Simulation summary

Crystal  Theory  Result
C for Si in plane 2 (site 3, with 1 Ti and 4 Si as neighbours) at a contact of amorphous Ti0.62Si0.38 on Si, sample 1  r2SCAN (unrelaxed)  segregation energy from the bulk 0.0758 eV; shift of the electron barrier 0.0127 eV
Al for Si in plane 5 (site 1, with 1 Ge and 3 Si as neighbours) at a contact of amorphous Ti0.33(Si,Ge)0.67 on Si0.5Ge0.5, sample 4  PET-MAD (a learned potential, unrelaxed)  segregation energy from the bulk 0.0544 eV